Computed values

Compound & System & Functional & Remark & Result \\
\hline
clean W(110) & reaction C6H13S* + H2O → HexSH + OH* at a full inhibitor layer of hexanethiol (bound by HexSH → C6H13S* + ½ H2; 6.1 per nm²), 1.48 nm² supercell & rev-vdW-DF2//r2SCAN+rVV10 & r2SCAN+rVV10 missed its lab check on layers' densities and losses; a higher saddle may lie on the way; an unconfirmed saddle; the reference surface relaxed to a lower form; the saddle may be that of another motion & transition-state energy referenced to the reactants at infinite separation 0.77 eV \\
amorphous SiO$_2$ with 4.1 OH per 100 Å² of surface & reaction O-H* + HfCp(NMe2)3 → O-Hf(C5H5)(NMe2)2* + HNMe2 (HfCp(NMe2)3 = (cyclopentadienyl)tris(dimethylamido)hafnium) at a full inhibitor layer of 2,2,6,6-tetramethyl-3,5-heptanedione (enol) (bound by Hthd + OH* → C11H19O2* + H2O; 1.4 per nm²), 1.45 nm² supercell & optB88-vdW//r2SCAN+rVV10 & not checked against measurements; one patch of a glass that a learned potential made; the reference layer relaxed to a lower form; the slab has a lower form & transition-state energy referenced to the reactants at infinite separation 0.08 eV; activation barrier relative to the adsorbed state 1.29 eV; ΔE$_{TS}$, inhibited minus uninhibited surface, each at its best site 1.98 eV; reaction energy from the separated reactants to the adsorbed products -0.17 eV; E(separated products) − E(separated reactants) -0.48 eV \\
bare Mo(110) & reaction Ru(tmm)(CO)3 → Ru(tmm)(CO)2* + CO* (Ru(tmm)(CO)3 = tricarbonyl(trimethylenemethane)ruthenium) at a full inhibitor layer of trimethoxy(propyl)silane (bound by Si(nPr)(OMe)3 → SiC5H13O2* + CH2O* + ½ H2; 2.0 per nm²), less one molecule per cell,, 1.54 nm² cell & r2SCAN+rVV10 & not checked against measurements; the inhibitors move aside, over an unknown barrier & transition-state energy referenced to the reactants at infinite separation -4.76 eV; activation barrier relative to the adsorbed state 0.72 eV; ΔE$_{TS}$, inhibited minus uninhibited surface, each at its best site 0.59 eV; reaction energy from the separated reactants to the adsorbed products -4.76 eV \\
amorphous Si3N4 with 4.3 NH2 and 4.3 NH per nm² & reaction Ru(tmm)(CO)3 → Ru(tmm)(CO)2* + CO (Ru(tmm)(CO)3 = tricarbonyl(trimethylenemethane)ruthenium) at a full inhibitor layer of butanoic acid (bound by nPrCOOH + NH2* → C4H7O2* + NH3; 4.3 per nm²), less one molecule per cell,, 1.16 nm² cell & ωB97M-V//r2SCAN+rVV10 & not checked against measurements; its edge-sharing tetrahedra may be unusually reactive; one patch of a glass that a learned potential made; the slab has a lower form & transition-state energy referenced to the reactants at infinite separation 1.36 eV; activation barrier relative to the adsorbed state 2.02 eV; ΔE$_{TS}$, inhibited minus uninhibited surface, each at its best site 0.51 eV; reaction energy from the separated reactants to the adsorbed products 0.53 eV; E(separated products) − E(separated reactants) 0.63 eV \\
clean Cu(111) & reaction SiH3(NiPr2) → C6H16NSi* + H* (by C-H scission; SiH3(NiPr2) = (diisopropylamino)silane) at a full inhibitor layer of butanethiol (bound by BuSH → C4H9S* + ½ H2; 6.1 per nm²), 1.48 nm² supercell & rev-vdW-DF2//r2SCAN+rVV10 & not checked against measurements; a surface atom is drawn up, over an unknown barrier; from a constrained structure, not a true saddle & transition-state energy referenced to the reactants at infinite separation 4.63 eV; activation barrier relative to the adsorbed state 4.98 eV; ΔE$_{TS}$, inhibited minus uninhibited surface, each at its best site 4.29 eV \\
amorphous Al$_2$O$_3$ with 7.2 OH per 100 Å² of surface & reaction O-H* + Si(nPr)Cl3 → O-Si(nPr)Cl2* + HCl (Si(nPr)Cl3 = trichloro(propyl)silane), 1.11 nm² supercell & ωB97M-V//r2SCAN+rVV10 & r2SCAN+rVV10 missed its lab check on barriers; one patch of a glass that a learned potential made; other bonds change too; the slab has a lower form & transition-state energy referenced to the reactants at infinite separation -0.82 eV \\
amorphous HfO$_2$ with 6.7 OH per 100 Å² of surface & reaction [C4H12NSi]* + Ru(tmm)(CO)3 → [C4H12NSi]Ru(tmm)(CO)2* + CO (Ru(tmm)(CO)3 = tricarbonyl(trimethylenemethane)ruthenium) at a full inhibitor layer of bis(dimethylamino)dimethylsilane (bound by SiMe2(NMe2)2 + H* → SiC4H12N* + C2H7N; 1.7 per nm²), less one molecule per cell,, 1.19 nm² supercell & r2SCAN+rVV10 & not checked against measurements; an unconfirmed saddle; one patch of a glass that a learned potential made & transition-state energy referenced to the reactants at infinite separation 1.61 eV; activation barrier relative to the adsorbed state 2.53 eV \\
clean (100)-oriented TiN surface & reaction MoOCl4 → MoOCl3* + Cl* at a full inhibitor layer of acetylacetone (enol) (bound by Hacac → C5H7O2* + ½ H2; 3.4 per nm²), less one molecule per cell,, 1.78 nm² supercell & rev-vdW-DF2//r2SCAN+rVV10 & not checked against measurements; from a constrained structure, not a true saddle; its electronic state is in doubt & transition-state energy referenced to the reactants at infinite separation -2.34 eV; ΔE$_{TS}$, inhibited minus uninhibited surface, each at its best site 2.12 eV \\
amorphous hydrogenated silicon carbide (a-SiC:H) containing 42 at.% hydrogen (Si$_{40}$C$_{44}$H$_{60}$ model) & reaction Si-C + HF → Si-F + H-C of one molecule with one Si-C bond, at a representative 1.95 Å Si–C bond, with the attacked Si coordinated by 1 H and 3 C, and the leaving C by 4 Si at 108°, 109° and 110° to that bond & rev-vdW-DF2 on r2SCAN+rVV10 geometries & barely checked against measurements; the glass is a bond-switching model; probably about 0.2 eV too low, to judge by coupled cluster on molecules; the highest of 2 saddles; a higher saddle may lie on the way & energy of the activated complex relative to the free gas and the bare glass 1.99 eV; activation energy relative to the molecule's lowest-energy state next to the bond 2.02 eV \\
clean Ru(0001) & reaction Ru(dmbd)(CO)3 → Ru(dmbd)(CO)2* + CO* (Ru(dmbd)(CO)3 = tricarbonyl(2,3-dimethylbutadiene)ruthenium) at a full inhibitor layer of acetic acid (bound by AcOH → C2H3O2* + ½ H2; 7.6 per nm²), less one molecule per cell,, 1.57 nm² supercell & optB88-vdW//r2SCAN+rVV10 & not checked against measurements; a higher saddle may lie on the way; from a constrained structure, not a true saddle; the inhibitors move aside, over an unknown barrier & transition-state energy referenced to the reactants at infinite separation 1.87 eV; activation barrier relative to the adsorbed state 2.51 eV \\
hydroxylated monoclinic ZrO$_2$($\bar{1}$11) facet bearing 4.5 bridging OH groups per square nanometer & reaction O-H* + HfCp2Me2 → O-Hf(C5H5)2Me* + CH4 (HfCp2Me2 = bis(cyclopentadienyl)dimethylhafnium), 1.33 nm² supercell & rev-vdW-DF2//r2SCAN+rVV10 & r2SCAN+rVV10 missed its lab check on barriers & transition-state energy referenced to the reactants at infinite separation -0.45 eV \\